First-principles data

Sb substituting for Se in a sheet of Mg2SeI2 (1 in 7) was studied in WC, where its electron affinity (EA) equals 5.08 eV. Ru5TiSi4 (space group P4/mmm) was studied in HSE06, where its computed VBM–CBM gap equals 0.00 eV. Within PBEsol, the LaBaSi2 (100) surface (space group Cmcm) (11.4 Å film) is found to have a WF of 3.09 eV. Within r2SCAN, the point defect Nb_Zr in Mo4ZrY (space group F-43m) (1 in 4) is found to have an a-axis lattice constant of 7.669 angstrom, a doped-site bond distance d_avg, averaged over the 16 nearest neighbours of 3.200 angstrom and a change in cell volume per atom of -0.833 %. Within rMS-RPBEl, the (10-10) surface of Sc3Rh2In3 (space group P-62m) (6.4 Å film) (remark: doubtful: it includes the strain energy of another functional's geometry) is found to have a surface energy of 1.53 J/m2. Within r2SCAN, the neutral point defect v_Pt (site 2 of 2) in Zn5AgPt4 (space group P4/mmm) (40-atom cell, from the pure elements) is found to have a defect formation enthalpy ΔH_f of 1.34 eV. Within PBEsol, the Zr2Ge (001) surface (space group P4/nmm) (7.7 Å film) is found to have a computed VBM–CBM gap of 0.00 eV. Within SOGGA11, the neutral point defect Ga_Mo in Ga5MoHf2 (space group I4/mmm) (32-atom cell) is found to have a DOS within ~0.4 eV of E_F of 0.407 states/eV per atom. Zn6Cu2Mg (space group C2/m) was studied in HISS, where its computed VBM–CBM gap equals 0.00 eV. PtTeSe4 (space group P-1) was studied in rVV10, where its VRH shear modulus G equals 14.03 GPa, its aggregate Young's modulus Y (VRH) equals 37.40 GPa and its Hill-averaged Poisson ratio equals 0.333. Within PET-MAD-S 1.6 (machine-learned potential), Hf2RuZn (space group P4/mmm) is found to have a VRH shear modulus G of 49.27 GPa, an aggregate Young's modulus Y (VRH) of 132.0 GPa, an elastic tensor component C11 of 219.9 GPa, an elastic tensor component C12 of 87.94 GPa, an elastic tensor component C13 of 115.4 GPa and an elastic tensor component C33 of 159.7 GPa. Ru7Rh2Pt (space group P-6m2) was studied in PET-OMAD-S (machine-learned potential), where its ΔE_f equals 0.02 eV/atom. AlNi8 (space group I4/mmm) was studied in PBEsol, where its elastic tensor component C13 equals 178.6 GPa, its elastic tensor component C33 equals 297.4 GPa, its elastic tensor component C44 equals 142.9 GPa, its max. atomic spin moment m_s equals 0.413 Bohr magnetons, its Hill-averaged Poisson ratio equals 0.301 and its polycrystalline longitudinal elastic wave velocity v_l equals 6.381 km s⁻¹. the Ni4Si (110) surface (space group I4/m) (7.7 Å film) was studied in mBEEF, where its WF equals 4.40 eV. Ga2Ge2O7 (space group C2/c) was studied in SevenNet-l3i5 (machine-learned potential), where its compression modulus equals 91 GPa. MoOCl4 (space group I4) was studied in LDA, where its volume per atom equals 19.5 Å3/atom. Ga substituting for Hg in Cu2HgSiSTe3 (space group Cm) (1 in 4) was studied in r2SCAN+SOC (remark: doubtful: it includes the strain energy of another functional's geometry), where its substitution energy equals 0.25 eV. Within r2SCAN+rVV10, the neutral point defect C_i in Co3CaB2 (space group P6/mmm) (36-atom cell) is found to have a DOS within ~0.4 eV of E_F of 0.390 states/eV per atom. The point defect Au_Ta (site 1 of 3) in Ta5Si3 (space group Fmmm) (1 in 20) was studied in r2SCAN, where its a-axis lattice constant equals 9.195 angstrom, its unit-cell parameter b equals 9.200 angstrom, its unit-cell parameter c equals 11.93 angstrom, its doped-site bond distance d_avg, averaged over the 4 nearest neighbours equals 2.529 angstrom and its change in cell volume per atom equals -0.095 %. ZnBi2MnO6 (space group R3) was studied in PBEsol+U, where its max. atomic spin moment m_s equals 3.014 Bohr magnetons. Within PET-OMat-S (machine-learned potential), the neutral point defect v_Zn in BiGaZn (space group F-43m) (24-atom cell, from the pure elements) is found to have a defect formation enthalpy ΔH_f of 0.12 eV. Au substituting for Cu in Cu2ZnSnSe4 (space group I-42m) (1 in 8) was studied in HSE06 (remark: doubtful), where its computed largest eigenvalue gap in the neighborhood of the Fermi level equals 0.497 eV. Experiment gives undoped Cu2ZnSnSe4 (kesterite, I-4) a band gap of 1.05 eV (300 K, direct). Within HSE06, Nb3HfCa4N8 (space group R-3m) is found to have a DOS within ~0.4 eV of E_F of 0.234 states/eV per atom. Within HSE06, a (100)-oriented film of NiPdCaP2 (about 8 Å thick, with Ba for the outermost Ca) is found to have a WF of 3.09 eV. A neutral Pd vacancy (site 1 of 4) in CaMg2Pd9 (space group P4/mmm) (24-atom cell) was studied in OFR2, where its DOS within ~0.4 eV of E_F equals 0.783 states/eV per atom. The (010) surface of CaLaNiCu (space group Amm2) (3.9 Å film) was studied in HSEsol (remark: doubtful), where its DOS within ~0.2 eV of E_F equals 0.711 states/eV per atom. CsRb3Sr4Sb4 (space group I4mm) was studied in r2SCAN, where its ΔE_f equals -0.98 eV/atom. A neutral Sc vacancy (9-fold site) in Sc2Zr2BiAs (space group I4mm) (30-atom cell, from the pure elements) was studied in r2SCAN+SOC (remark: doubtful: it includes the strain energy of another functional's geometry), where its defect formation enthalpy ΔH_f equals 2.07 eV. Within OFR2, IrTaSi (space group P21/m) is found to have a DOS within ~0.4 eV of E_F of 0.387 states/eV per atom. The neutral point defect La_i in La2CaTe3 (space group P-3m1) (24-atom cell) was studied in HSE06, where its DOS within ~0.4 eV of E_F equals 0.449 states/eV per atom. The (100) surface of TaAsO5 (space group P4/n) (16.6 Å film) was studied in r2SCAN, where its valence band maximum below the vacuum level equals 8.10 eV. Within HSE06, Cl substituting for N in RuN2 (space group Pnnm) (1 in 16) is found to have a DOS within ~0.4 eV of E_F of 0.204 states/eV per atom.